DFT results

wet-etch reaction in which aqueous H3PO4 cleaves the Si-O bond of SiF3-OPO(OH)2 (a molecular model of phosphosilicate glass), 3 further explicit waters, etchant at 1 mol/L, associative path by r²SCAN-D4/SMD//B3LYP-D4 (remark: this method missed its lab check; the change with temperature is unreliable) → common logarithm of the transition-state theory (TST) rate per bond per second in 1 molar etchant at 80 °C 7.6, common logarithm of the transition-state theory (TST) rate per bond per second in 1 molar etchant at 160 °C 8.6
the aqueous cleavage of the Ta-O bond of TaO(OH)2-OTaO(OH)2 (a cluster model of Ta2O5) by oxalic acid, 3 further explicit waters, etchant at 1 mol/L, a path on which the metal first binds the new group by PBE0-D3(BJ)/SMD//B3LYP-D4 (remark: this method missed its lab check; the change with temperature is unreliable; the metal has fewer neighbors than in many solids, so may react far more easily than its film; the metal may hold too few waters; ωB97M-V's barriers on metals are below measured ones; forms with a further bridge, which can be much lower, were left out) → common logarithm of the transition-state theory (TST) rate per bond per second in 1 molar etchant at 80 °C 4.1
Si–N bond cleavage by F⁻ in the silicon nitride cluster model SiF3-NHSi(NH2)3 in aqueous solution, 3 further explicit waters, etchant at 1 mol/L, associative path by r²SCAN-D4/SMD//B3LYP-D4 (remark: this method missed its lab check; the change with temperature is unreliable; ωB97M-V's Si-N barriers are far below those from measured etch rates) → common logarithm of the transition-state theory (TST) rate per bond per second in 1 molar etchant at 80 °C 5.9
the aqueous cleavage of the B-N bond of B(NH2)2-NHB(NH2)2 (a cluster model of boron nitride) by HF, 3 further explicit waters, etchant at 1 mol/L, associative path by PBE0-D3(BJ)/SMD//B3LYP-D4 (remark: this method missed its lab check; the change with temperature is unreliable; probably overstates the barrier, as another protonated group would leave first) → common logarithm of the transition-state theory (TST) rate per bond per second in 1 molar etchant at 80 °C 5.5
the aqueous cleavage of the In-N bond of In(OH)F(H2O)-NHIn(OH)2(H2O) (a cluster model of InN) by H3PO4, 3 further explicit waters, etchant at 1 mol/L, a path on which the metal first binds the new group by r²SCAN-D4/SMD//B3LYP-D4 (remark: this method missed its lab check; the change with temperature is unreliable; the metal has fewer neighbors than in many solids, so may react far more easily than its film; the metal may hold too few waters; ωB97M-V's barriers on metals are below measured ones; forms with a further bridge, which can be much lower, were left out) → common logarithm of the transition-state theory (TST) rate per bond per second in 1 molar etchant at 80 °C 1.7, common logarithm of the transition-state theory (TST) rate per bond per second in 1 molar etchant at 160 °C 3.6
cleavage of the Sn–O bond by H2O2 (O–O bond retained) in water for the Sn(OH)3-OSn(OH)3 cluster model of SnO2, 3 further explicit waters, etchant at 1 mol/L, a path on which the metal first binds the new group by PBE0-D3(BJ)/SMD//B3LYP-D4 (remark: this method missed its lab check; the change with temperature is unreliable; the metal has fewer neighbors than in many solids, so may react far more easily than its film; the metal may hold too few waters; ωB97M-V's barriers on metals are below measured ones; forms with a further bridge, which can be much lower, were left out) → common logarithm of the transition-state theory (TST) rate per bond per second in 1 molar etchant at 80 °C 7.4
reaction of H2SO5 with Si(OH)F-Si in aqueous solution (Si-Si bond oxidation, (100)-like edge of a Si10 cage cluster capped with H), 3 further explicit waters, etchant at 1 mol/L, its parts already together, multistep oxidation by ωB97M-V/C-PCM//B3LYP-D4 (remark: this method missed its lab check; the change with temperature is unreliable; a lower path may exist) → log10 k (Eyring, per bond, k in s⁻¹, 80 °C, 1 M preassociated etchant) -2.5, log10 k (Eyring, per bond, k in s⁻¹, 130 °C, 1 M preassociated etchant) -1.9
wet-chemical scission of the organosilicate low-k model compound Si(OSiH3)2(CH3)–OSiH3 at its Si–O bond by HF2⁻ plus NH4⁺ in aqueous medium, 3 further explicit waters, etchant at 1 mol/L, its parts already together, associative path by ωB97M-V/SMD//B3LYP-D4 (remark: this method missed its lab check) → log10 k (Eyring, per bond, k in s⁻¹, 25 °C, 1 M preassociated etchant) 1.8
the aqueous cleavage of the Ti-N bond of TiF3-NH2 (a cluster model of the oxidised surface of a nitride of Ti) by water, 3 further explicit waters, in pure water, hydrolysis by r²SCAN-D4/SMD//B3LYP-D4 (remark: this method missed its lab check; the change with temperature is unreliable; the metal has fewer neighbors than in many solids, so may react far more easily than its film; the metal may hold too few waters; ωB97M-V's barriers on metals are below measured ones) → log10 of the Eyring rate constant per bond (s⁻¹) in pure water at 80 °C 5.9, log10 of the Eyring rate constant per bond (s⁻¹) in pure water at 160 °C 7.1
H3PO4-assisted hydrolysis of the Si–N bond in the SiCN cluster model SiF3-NHCH3 in aqueous solution, 3 further explicit waters, etchant at 1 mol/L, associative path by r²SCAN-D4/SMD//B3LYP-D4 (remark: this method missed its lab check; the change with temperature is unreliable; ωB97M-V's Si-N barriers are far below those from measured etch rates) → common logarithm of the transition-state theory (TST) rate per bond per second in 1 molar etchant at 80 °C 5.1, common logarithm of the transition-state theory (TST) rate per bond per second in 1 molar etchant at 160 °C 7.0
aqueous reaction of the HF2⁻ ion with Ti(OSiH3)2(OH)–OSiH3 (a molecular model of titanium silicate) to cleave the Ti–O linkage, 3 further explicit waters, etchant at 1 mol/L, a path on which the metal first binds the new group by LC-ωPBE-D3(BJ)/SMD//B3LYP-D4 (remark: this method missed its lab check; the change with temperature is unreliable; rough, as its top isn't a saddle; the metal has fewer neighbors than in many solids, so may react far more easily than its film; the metal may hold too few waters; ωB97M-V's barriers on metals are below measured ones; forms with a further bridge, which can be much lower, were left out) → common logarithm of the transition-state theory (TST) rate per bond per second in 1 molar etchant at 80 °C 6.2
TaO(OH)2-NHTaO(OH)2 + H3O⁺ acid hydrolysis reaction (aq, Ta–N cleavage, cluster model of oxidized Ta nitride surface), 3 further explicit waters, etchant at 1 mol/L, hydrolysis by LC-ωPBE-D3(BJ)/SMD//B3LYP-D4 (remark: this method missed its lab check; the change with temperature is unreliable; the metal has fewer neighbors than in many solids, so may react far more easily than its film; the metal may hold too few waters; ωB97M-V's barriers on metals are below measured ones; forms with a further bridge, which can be much lower, were left out) → common logarithm of the transition-state theory (TST) rate per bond per second in 1 molar etchant at 80 °C 4.6, common logarithm of the transition-state theory (TST) rate per bond per second in 1 molar etchant at 160 °C 6.0
the aqueous cleavage of the Hf-O bond of Hf(OH)3-OY(OH)2(H2O) (a cluster model of doped or mixed HfO2) by HF with H3O⁺, 3 further explicit waters, etchant at 1 mol/L, its parts already together, a path on which the metal first binds the new group by PBE0-D3(BJ)/SMD//B3LYP-D4 (remark: this method missed its lab check; the change with temperature is unreliable; the metal has fewer neighbors than in many solids, so may react far more easily than its film; the metal may hold too few waters; ωB97M-V's barriers on metals are below measured ones; forms with a further bridge, which can be much lower, were left out) → log10 k (Eyring, per bond, k in s⁻¹, 80 °C, 1 M preassociated etchant) 6.3
breaking of the Si-N bond of the SiN_x model cluster Si(NH2)2(OH)-NH2 by the H3PO4/H3O⁺ pair in water, 3 further explicit waters, etchant at 1 mol/L, its parts already together, associative path by PBE0-D3(BJ)/SMD//B3LYP-D4 (remark: this method missed its lab check; the change with temperature is unreliable; ωB97M-V's Si-N barriers are far below those from measured etch rates) → log10 k (Eyring, per bond, k in s⁻¹, 80 °C, 1 M preassociated etchant) 6.3, log10 k (Eyring, per bond, k in s⁻¹, 160 °C, 1 M preassociated etchant) 7.9
aqueous-phase scission of the silicon–nitrogen bond in Si(CH3)(NH2)2-NHSiH3 (a molecular model for SiCN) by the H2PO4⁻ ion, 3 further explicit waters, etchant at 1 mol/L, associative path by ωB97M-V/C-PCM//B3LYP-D4 (remark: this method missed its lab check; the change with temperature is unreliable; probably overstates the barrier, as another protonated group would leave first; ωB97M-V's Si-N barriers are far below those from measured etch rates) → common logarithm of the transition-state theory (TST) rate per bond per second in 1 molar etchant at 80 °C 5.9, common logarithm of the transition-state theory (TST) rate per bond per second in 1 molar etchant at 160 °C 5.3
Ge(SiH3)2(OH)-GeH3 SiGe cluster model with its Ge-Ge bond oxidized by peroxyacetic acid in aqueous solution, 3 further explicit waters, etchant at 1 mol/L, one-step oxidation by r²SCAN-D4/SMD//B3LYP-D4 (remark: this method missed its lab check; the change with temperature is unreliable; another saddle is lower in this method; ωB97M-V's barriers for Ge and SiGe are far above those from measured etch rates) → common logarithm of the transition-state theory (TST) rate per bond per second in 1 molar etchant at 80 °C -1.0